First-principles data

[r2SCAN on r2SCAN+rVV10 geometries] clean monoclinic ZrO2(-111) slab, Zr atom (bonded to 4 N, and to 2 O of the surface) of intact adsorbed Zr(NMe2)4, adsorbed at an areal density of 0.75/nm² (remark: at best metastable, as a reacted form is lower): ground-state Bader charge of Zr = 2.48 e, net Bader charge of the core-ionized zirconium atom, core-hole charge included = 2.43 e, ΔN_Bader of the adsorbate (core-hole state minus ground state, overestimates charge transfer) = 0.30